Computed values

- Si(111) with each surface Si atom capped by one hydrogen atom, reaction Si-H* + InMe3 → Si-InMe2* + CH4 (ligand exchange on a hydrogen-ended surface), in-plane supercell area of 1.15 nm²: r2SCAN+rVV10 (remark: not checked against measurements) binding energy of the reactant to the surface (negative if bound) -0.41 eV, energy of the separated products relative to the separated reactants -1.23 eV, ΔE (separated reactants → adsorbed products, before desorption) -1.42 eV, ΔE_des (gaseous product) 0.19 eV